First-principles data

Task: estimate the PBEsol result for tetragonal O6RuTaV (space group P42nm).
Answer: max. atomic spin moment ms 0.157 Bohr magnetons

Q: What does PBEsol+U give for tetragonal Fr2I5MoO (space group I4mm) (-3% uniaxial strain along [110]) (remark: not the ground state)?
A: The max. atomic spin moment ms is 1.047 Bohr magnetons.

Q: What does HSE06 give for CsCl-type cobalt monosilicide (space group Pm-3m)?
A: The max. atomic spin moment ms is 1.021 Bohr magnetons.

Q: What does r2SCAN give for Ti2CoSi (space group F-43m) (on the lattice of Ti2CoGa)?
A: The max. atomic spin moment ms is 1.600 Bohr magnetons.

Q: What does PBEsol give for rhombohedral CrF6Zn (space group R-3) (+2.4% uniaxial strain along [0001], other dimensions held)?
A: The max. atomic spin moment ms is 1.713 Bohr magnetons, the elastic strain energy is 1.942 meV atom⁻¹ and the σ (uniaxial, tension positive) is 2.131 GPa.

Task: estimate the PBEsol result for orthorhombic FNdSe (space group Cmme) (on the lattice of NdTeF).
Answer: max. atomic spin moment ms 2.970 Bohr magnetons

Q: What does r²SCAN+rVV10 give for rhombohedral manganese metastannate (space group R-3) (on the lattice of MgSnO3)?
A: The max. atomic spin moment ms is 4.278 Bohr magnetons.

Q: What does rVV10 give for monoclinic Cl2F2Mn (space group P2/c) (at 4.5 GPa) (remark: doubtful: differences from other cells or methods may come from unequal k-meshes, smearings or other settings)?
A: The max. atomic spin moment ms is 2.410 Bohr magnetons.

Q: What does LDA give for hexagonal S2Te2TiW (space group P-6m2) (+2% uniaxial strain along [11-20])?
A: The max. atomic spin moment ms is 0.000 Bohr magnetons.

Task: estimate the HLE17 result for trigonal Cd2I6Mn (space group P-31m) (on the lattice of Ca2MnI6).
Answer: max. atomic spin moment ms 4.570 Bohr magnetons

Q: What does HSE06 give for monoclinic CuNiO2 (space group C2/m) (-0.5% biaxial strain in the (001) plane) (remark: doubtful)?
A: The max. atomic spin moment ms is 1.659 Bohr magnetons.

Task: estimate the vdW-DF2 result for orthorhombic ordered CsVBr2.5Cl0.5 (space group Amm2) (remark: not the ground state).
Answer: max. atomic spin moment ms 2.629 Bohr magnetons

Q: What does optB86b-vdW give for cubic LaO6Ra2Ru (space group Fm-3m) (remark: not the ground state)?
A: The max. atomic spin moment ms is 1.916 Bohr magnetons.

Q: What does optB88-vdW give for monoclinic Br2CoF2K2 (space group C2/m) (+1% biaxial strain in the (001) plane) (remark: doubtful: the run may have ended in a false, metastable or unconverged electronic or spin state)?
A: The max. atomic spin moment ms is 2.544 Bohr magnetons.

Q: What does TASK give for rhombohedral AuF6Fe (space group R-3)?
A: The max. atomic spin moment ms is 4.236 Bohr magnetons.

Task: estimate the HSE06 result for monoclinic ordered CrSe1.5S0.5 (space group Cm) (remark: doubtful).
Answer: max. atomic spin moment ms 2.671 Bohr magnetons